At the OFR2 level, C at the As position (site 2 of 3) in InGa6As7 in R3, no. 146 (1 of 14 replaced) (remark: doubtful: it includes the strain energy of another functional's geometry) shows a substitutional energy of 2.40 eV.

At the PBEsol level, the (010) surface plane of TiAl5 in C2/m, no. 12 (d_slab = 12.8 Å) shows a vacuum work function of 3.99 eV.

According to r2SCAN, a neutral As vacancy (site 1 of 4) in ordered In0.8Ga0.2As0.8Sb0.2 in Cm, no. 8 (30-atom supercell) has an average nearest-neighbor outward relaxation at the defect site of -0.173 Å and a largest atomic shift in the host crystal of 1.090 Å.

According to HSE06, neutral antisite Pd on the Mo sublattice in MoPd5 in Cmmm, no. 65 (36-atom supercell) has a density of electronic states g(E) within roughly 0.4 eV on either side of the Fermi level of 0.606 states/eV per atom.

At the r2SCAN level, a neutral Br vacancy (site 2 of 2) in K4HClBr2 in P2/m (32-atom cell) shows a total magnetization of the cell of 1 μ_B and a largest local spin magnetic moment μ_spin of 0.018 μ_B.

At the PBEsol level, ordered In0.6Ga0.4P in I-4m2, no. 119 shows an electron band mass of 0.07 mₑ.

According to HISS, Ir2Rh in Immm, no. 71 has a calculated E_gap of 0.00 eV.

According to r2SCAN, the (100) surface plane of CaMgGa3 in I-4m2, no. 119 (d_slab = 8.5 Å) has an average nearest-neighbor distance of 2.693 Å, a film thickness measured between the outermost atomic centers of 7.133 Å and a shortest interatomic distance d_min of 2.482 Å.